- theta-aluminum oxide: HSE06+BSE refractive index at 589 nm with excitons 1.792 [expt.: Al2O3 (phase not stated): refractive index = 1.76 (at 500 nm, bulk)]
- Mg₄CdO₅ (I4/m): HSE06+BSE refractive index at 589 nm with excitons 1.910
- AlGaN₂ (Pmc2₁): G0W0+BSE refractive index at 589 nm with excitons 2.205
- MgO (magnesia), uniaxial [001] strain of -1%: G0W0+BSE refractive index at 589 nm with excitons 1.748 [expt.: unstrained MgO (Fm-3m): refractive index = 1.736 (mean index)]
- SnHf₃O₈ (Immm): HSE06+BSE refractive index at 589 nm with excitons 2.054
- Li₂InGaSe₄ (I4̄), at p = 8 GPa: HSE06+BSE refractive index at 589 nm with excitons 2.657
- Lu2YAlO6 (R-3), on the lattice of La2YAlO6: HSE06+BSE refractive index at 589 nm with excitons 2.071
- Sc₂InAlN₄ (R3̄m), +1.5% equibiaxial strain in (0001): HSE06+BSE refractive index at 589 nm with excitons 2.859
- SrZrO₃ (SZO) (C2/m): HSE06+BSE refractive index at 589 nm with excitons 2.056
- YScIn2N4 (P2/m): HSE06+BSE refractive index at 589 nm with excitons 3.039
- K₂MgBrClI₂ (Immm): HSE06+BSE refractive index at 589 nm with excitons 1.980
- SnGeO₄ (I4̄m2): G0W0+BSE refractive index at 589 nm with excitons 1.938
- cubic perovskite cesium magnesium trichloride (Pm3̄m): G0W0+BSE refractive index at 589 nm with excitons 1.743
- wurtzite silicon carbide, +1.5% equibiaxial strain in (112̄0): HSE06+BSE refractive index at 589 nm with excitons 2.752 [expt.: unstrained SiC (2H, P63mc): refractive index = 2.6686 (at 500 nm)]
- rock-salt aluminum nitride, at p = 20 GPa: HSE06+BSE refractive index at 589 nm with excitons 2.331 [expt.: AlN (P63mc) at ambient pressure: refractive index = 2.11 (at 1550 nm, 300 K)]
- gamma′-gallium(II) selenide, -4.5% biaxial (0001) strain at constant perpendicular cell length: HSE06+BSE refractive index at 589 nm with excitons 3.017 [expt.: unstrained GaSe (phase not stated): refractive index = 3 (at 514 nm, coarsely rounded value)]